Calculated properties

[r²SCAN on r²SCAN+rVV10 geometries] α-cristobalite SiO2(101) with 4.9 single silanols per nm², Co atom (in CoHS; bonded to S, and to 2 O of the surface) of the adsorbed product of the step O-Co(C5H5)* + H2S → O-Co(SH)* + CpH (earlier: CoCp2 binds at O-H and loses Cp as CpH), coverage 0.61 per nm² (remark: the product may have lower forms; less sure, as electrons probably drifted into a level that the hole pulls down): atoms-in-molecules (AIM) charge on Co with the core vacancy present and its charge counted = 1.03 e, spin magnetic moment localised on the cobalt site with the core-level vacancy present = 1.50 μ_B, ΔN_Bader of the adsorbate (core-hole state minus ground state, overestimates charge transfer) = 0.57
[r²SCAN] NW₂ (space group I4₁/amd), interstitial Co diffusion: Bader charge on Co in the most stable configuration = -0.89 e, magnetic moment of the cobalt atom in the minimum-energy configuration = 0 μ_B, ΔV_rel (ground state) = 14.6 Å³, nearest cobalt-tungsten separation in the lowest-energy state = 2.16 angstrom